When tetragonal YNiSiN in P4/nmm is calculated with PET-OMAD-S (machine-learned potential), the c44 is 89.89 GPa, the Poisson's ratio (Hill) is 0.298, the polycrystalline longitudinal sound velocity is 6.542 km s⁻¹, the polycrystalline shear wave velocity is 3.511 km s⁻¹ and the Debye temperature from elastic constants is 492.6 K.
We ran SevenNet-0 (machine-learned potential) on rhombohedral Hf₃Si₄C₇ in R3m and found that its c44 is 32.42 GPa, its Poisson's ratio (Hill) is 0.357, its polycrystalline longitudinal sound velocity is 6.298 km s⁻¹, its polycrystalline shear wave velocity is 2.973 km s⁻¹ and its Debye temperature from elastic constants is 427.8 K.